Calculated properties

Sn4CSi3 (space group No. 38), (001)-plane biaxial strain: -1%
functional: GGA-PBEsol
density of electronic states g(E) within roughly 0.2 eV on either side of the Fermi level: 0.104 states/eV per atom
total energy per atom referenced to zero strain: 1.622 meV per atom
mean in-plane normal stress in the tension-positive convention: -1.069 GPa

PdSi2 (space group No. 225)
functional: HSE06 hybrid DFT
density of electronic states g(E) within roughly 0.2 eV on either side of the Fermi level: 0.237 states/eV per atom
mean Fermi velocity ⟨vF⟩: 9.759 10⁵ m/s

W2VHfN2 (space group No. 38)
functional: DFT-LDA
density of electronic states g(E) within roughly 0.2 eV on either side of the Fermi level: 0.567 states/eV per atom

ZnCaSr4 (space group No. 123)
functional: PBEsol+D3(BJ)
density of electronic states g(E) within roughly 0.2 eV on either side of the Fermi level: 1.189 states/eV per atom

Pd6RuMn2 (space group No. 69)
functional: GGA-PBEsol
remark: doubtful
density of electronic states g(E) within roughly 0.2 eV on either side of the Fermi level: 1.050 states/eV per atom
spin polarization near the Fermi level: 39.35 %
maximum local spin moment: 3.447 μB

L21 SnCuNi2
functional: GGA-PBEsol
density of electronic states g(E) within roughly 0.2 eV on either side of the Fermi level: 0.536 states/eV per atom
mean Fermi velocity ⟨vF⟩: 6.251 10⁵ m/s

Bi5InBa2 (space group No. 107)
functional: HSE03+SOC
density of electronic states g(E) within roughly 0.2 eV on either side of the Fermi level: 0.595 states/eV per atom

SbPSe (space group No. 129)
functional: GGA-PBEsol
density of electronic states g(E) within roughly 0.2 eV on either side of the Fermi level: 0.457 states/eV per atom

CdSn3S4 (space group No. 221), (001)-plane biaxial strain: -1.6%
functional: GGA-PBEsol
density of electronic states g(E) within roughly 0.2 eV on either side of the Fermi level: 0.161 states/eV per atom
total energy per atom referenced to zero strain: 6.972 meV per atom
mean in-plane normal stress in the tension-positive convention: -2.793 GPa

HfN (space group No. 189)
functional: DFT-LDA
density of electronic states g(E) within roughly 0.2 eV on either side of the Fermi level: 0.620 states/eV per atom

Zn2Mo2C (space group No. 194)
functional: DFT-LDA
density of electronic states g(E) within roughly 0.2 eV on either side of the Fermi level: 0.760 states/eV per atom

Sc6Mg2O (space group No. 225), (110)-plane biaxial strain: -3%
functional: revTPSS
density of electronic states g(E) within roughly 0.2 eV on either side of the Fermi level: 1.042 states/eV per atom

ZnCu3Ni4 (space group No. 139), (100)-plane biaxial strain: -2.4%
functional: GGA-PBEsol
remark: doubtful: the average over energy may be far from the value at the Fermi level itself, and can even change the other way
density of electronic states g(E) within roughly 0.2 eV on either side of the Fermi level: 1.105 states/eV per atom

ordered TiNi2Al0.5Ga0.5 (space group No. 123)
functional: AM05
remark: doubtful: it relaxed to a cell whose proportions differ from the given one's by over 8%
density of electronic states g(E) within roughly 0.2 eV on either side of the Fermi level: 0.888 states/eV per atom

Nb4CrMoB4 (space group P4/m)
functional: PBEsol+SOC
density of electronic states g(E) within roughly 0.2 eV on either side of the Fermi level: 0.330 states/eV per atom

Hf3TaBi2As2 (space group P3m1)
functional: HSE06 hybrid DFT
density of electronic states g(E) within roughly 0.2 eV on either side of the Fermi level: 0.286 states/eV per atom

2H-VTe2, cell parameters taken from TaTe2
functional: DFT-LDA
density of electronic states g(E) within roughly 0.2 eV on either side of the Fermi level: 0.623 states/eV per atom
spin polarization near the Fermi level: -34.93 %
maximum local spin moment: 0.768 μB

ZrS2 (space group No. 187)
functional: DFT-LDA
density of electronic states g(E) within roughly 0.2 eV on either side of the Fermi level: 0.298 states/eV per atom

WPtSe4 (space group No. 12)
functional: DFT-LDA
density of electronic states g(E) within roughly 0.2 eV on either side of the Fermi level: 0.511 states/eV per atom

PtIr (space group No. 141)
functional: OFR2
density of electronic states g(E) within roughly 0.2 eV on either side of the Fermi level: 1.129 states/eV per atom
mean Fermi velocity ⟨vF⟩: 4.562 10⁵ m/s

Pd3V (space group No. 194), +1.5% (0001) biaxial strain, out-of-plane dimension fixed
functional: r2SCAN meta-GGA
density of electronic states g(E) within roughly 0.2 eV on either side of the Fermi level: 0.775 states/eV per atom
spin polarization near the Fermi level: 60.62 %
maximum local spin moment: 1.729 μB

NbTaAl (space group P63/mmc)
functional: rVV10
density of electronic states g(E) within roughly 0.2 eV on either side of the Fermi level: 0.705 states/eV per atom

VOCl, atomically thin sheet
functional: DFT-LDA
density of electronic states g(E) within roughly 0.2 eV on either side of the Fermi level: 0.981 states/eV per atom
spin polarization near the Fermi level: 100 %
maximum local spin moment: 1.809 μB

ε1-Cu3Ge (space group No. 59)
functional: DFT-LDA
density of electronic states g(E) within roughly 0.2 eV on either side of the Fermi level: 0.267 states/eV per atom

Mn3B4 (space group No. 71), (100)-plane biaxial strain: -2.4%
functional: r2SCAN-L
density of electronic states g(E) within roughly 0.2 eV on either side of the Fermi level: 0.517 states/eV per atom
spin polarization near the Fermi level: 15.19 %
maximum local spin moment: 1.945 μB
expt.: unstrained Mn3B4 (orthorhombic, Immm): ordered moment 0.44 μB (for Mn, 4.2 K, Mn II site)

Pd2PtMn (space group No. 123)
functional: DFT-LDA
density of electronic states g(E) within roughly 0.2 eV on either side of the Fermi level: 1.045 states/eV per atom
spin polarization near the Fermi level: 29.33 %
shear modulus (VRH average): 86.24 GPa
isotropic Young's modulus in the Voigt–Reuss–Hill (VRH) scheme: 229.5 GPa
elastic stiffness c11: 296.0 GPa
elastic stiffness c12: 182.5 GPa

BaPbNCl (space group Pmm2)
functional: r2SCAN meta-GGA
density of electronic states g(E) within roughly 0.2 eV on either side of the Fermi level: 0.252 states/eV per atom
mean Fermi velocity ⟨vF⟩: 3.633 10⁵ m/s

MgMnNb6 (space group No. 200), -1.6% uniaxial deformation along [111]
functional: r2SCAN meta-GGA
remark: doubtful: the average over energy may be far from the value at the Fermi level itself, and can even change the other way
density of electronic states g(E) within roughly 0.2 eV on either side of the Fermi level: 0.704 states/eV per atom

RuNi3 (space group Pm-3m), on the lattice of RuPd3
functional: LDA (VWN)
density of electronic states g(E) within roughly 0.2 eV on either side of the Fermi level: 1.706 states/eV per atom
mean Fermi velocity ⟨vF⟩: 1.997 10⁵ m/s
spin polarization near the Fermi level: -49.01 %
maximum local spin moment: 1.538 μB

InLi6Ba2 (space group No. 164)
functional: GGA-PBEsol
remark: doubtful: the k-mesh, or the interpolation on it, may be too coarse
density of electronic states g(E) within roughly 0.2 eV on either side of the Fermi level: 0.617 states/eV per atom

Y6Mg2N (space group No. 225), (001)-plane biaxial strain: -2.4%
functional: r2SCAN meta-GGA
density of electronic states g(E) within roughly 0.2 eV on either side of the Fermi level: 0.850 states/eV per atom
total energy per atom referenced to zero strain: 10.02 meV per atom
mean in-plane normal stress in the tension-positive convention: -2.547 GPa

UOS (space group No. 129)
functional: r2SCAN meta-GGA
remark: doubtful
density of electronic states g(E) within roughly 0.2 eV on either side of the Fermi level: 0.098 states/eV per atom
spin polarization near the Fermi level: 98.72 %
shear modulus (VRH average): 68.60 GPa
isotropic Young's modulus in the Voigt–Reuss–Hill (VRH) scheme: 177.4 GPa
elastic stiffness c11: 239.1 GPa
elastic stiffness c12: 107.2 GPa